Computed values

B on Hf's site in monoclinic HfO2 in P21/c (net spin 1 μB at charge 0 and 0 μB at charge -1) was studied in r²SCAN (remark: it has rearranged away from the named sites), where its ΔQ (0/-1) equals 2.88 amu^½ Å and its largest single-atom relaxation between charge states 0 and -1 equals 0.15 Å.